First-principles data

Crystal & Symmetry & System & Method & Remark & Result \\
\hline
Si(100)-(2×1), with one H on each dimer atom & - & etch step (*Si)2(*SiH)SiH + HBr(g) → (*Si)2SiHBr + *SiH2 (HBr breaking the Si-Si dimer bond), 1.18 nm² cell & r²SCAN+rVV10 & not checked against measurements & adsorption energy before reaction (negative if bound) -0.14 eV; energy of reaction, separated reactants to product -0.97 eV \\
pseudomorphic Rh overlayer on V(100) & - & 1 monolayer & r²SCAN+rVV10 & the slab's magnetism may be an artefact & work function 4.34 eV; min. distance, first deposited layer to substrate vanadium atoms 2.47 Å; Bader charge per atom in the first layer -0.86 e; layer-resolved Hirshfeld spin moment per atom of the top layer, absolute value 0.00 μB; d-band center (ε$_{d}$) of the topmost layer relative to E$_{F}$ -2.12 eV \\
monoclinic VP$_{4}$ & C2/c & - & rev-vdW-DF2 & - & highest phonon wavenumber, LO-TO splitting not included 482 cm-1; zero-point vibrational energy 0.057 eV atom⁻¹; vibrational entropy S$_{vib}$(298 K), per mol f.u. 97.6 J/(mol K) \\
the first intermediate in the aqueous cleavage of the Si-Si bond of Si(OH)3-SiH2OH (a cluster model of silicon) by water & - & 3 further explicit waters, in pure water, associative path; at this point: adduct & ωB97M-V/SMD//B3LYP-D4 & - & Si-Si Wiberg bond order (bond to the leaving group) 0.83; IAO partial charge of the central Si 1.53 e; IAO charge on the leaving Si 0.68 e \\